| formula | symmetry | method | remark | result | expt. |
|---|---|---|---|---|---|
| PdIn<sub>2</sub> | Fm-3m, #225 | r²SCAN | - | rigidity modulus 27 GPa; E-modulus 73 GPa | - |
| Pr<sub>3</sub>As<sub>2</sub>S | Immm, #71 | r²SCAN | - | rigidity modulus 50 GPa; E-modulus 124 GPa | - |
| HgCl<sub>2</sub> | Pnma, #62 | HSE | - | calculated band gap 4.11 eV | band gap = 4.4 eV |
| Ba2Tm2Zn8O13 | Cm | HSE | 4f levels left out | calculated band gap 3.19 eV | - |